Calculated properties

## Ca2Pd2Cu4P5 (No. 139)
r2SCAN results
shear modulus: 56.1 GPa
Young's modulus: 145 GPa
Poisson ratio: 0.29
density: 5.80 g/cm³
hydrostatic bulk modulus: 114 GPa
universal anisotropy index: 0.22